Computed values

1. PbSb2O6 (space group P-31m): r2SCAN (remark: doubtful: two programs disagree under PBEsol) birefringence (extraordinary less ordinary index) -0.046
2. tungsten molybdenum nitride WMo3N4 (space group P-6m2): PBEsol (remark: without LO-TO splitting) highest zone-center phonon 628 cm⁻¹
3. In3Al2PSb4 (space group R3m): PET-MAD-S 1.6 (machine-learned potential) formation energy -0.22 eV per atom
4. Cd5SeTe4 (space group I-4), ε_[110] = +1.5%, uniaxial: PET-OMat-S+D3(BJ) (machine-learned potential) energy relative to the unstrained cell 0.664 meV/atom, uniaxial stress, positive in tension 0.433 GPa
5. tungsten molybdenum oxide WMoO6 (space group Imma), +1.5% [010] uniaxial strain, lateral dimensions fixed: r2SCAN (remark: doubtful) energy relative to the unstrained cell 4.632 meV/atom
6. TiTaRu2 (space group P2/m): PET-OMat-S (machine-learned potential) bulk modulus 205 GPa
7. InFeNP (space group Pmm2), under biaxial strain of +3% in the (001) plane: WC density of states within about 0.2 eV of the Fermi level 0.626 states/eV per atom, mean Fermi velocity 3.387 10⁵ m/s
8. cobaltous fluoride (CoF2), two-dimensional crystal: r2SCAN ionization energy 6.62 eV
9. titanium molybdenum nitride TiMoN2 (space group P4/mmm): PBE lattice constant a 3.028 Å, lattice constant c 4.307 Å, density 7.226 g/cm³, mean distance to the nearest neighbour 2.141 Å
10. InAlBi2 (space group P-4m2), +2.4% biaxial strain in the (001) plane: PBE strain normal to the (001) plane -2.622 %
11. cadmium zinc tungsten oxide CdZnW2O8 (space group P2), ε_[010] = +3%, uniaxial: PBEsol hole mass (harmonic mean over directions) 1.051 m_e, energy relative to the unstrained cell 2.972 meV/atom, uniaxial stress, positive in tension 2.793 GPa
12. SnSi5C6 (space group P3m1): PET-MAD-S 1.6 (machine-learned potential) lowest optical phonon at the zone centre (negative if imaginary) 92.36 cm⁻¹